With r2SCAN, we obtain for hexagonal-diamond Ge a frequency of the lowest Γ-point optical mode (negative values denote imaginary frequencies) of 56.69 cm-1.
With LDA, we obtain for Ge3Sn in P-6m2, hexagonal a frequency of the lowest Γ-point optical mode (negative values denote imaginary frequencies) of 38.86 cm-1.